Task: estimate the PET-OMat-S (machine-learned potential) result for cubic Zr4N [Pm-3m] (remark: without LO-TO splitting).
Answer: top optical phonon 446 cm⁻¹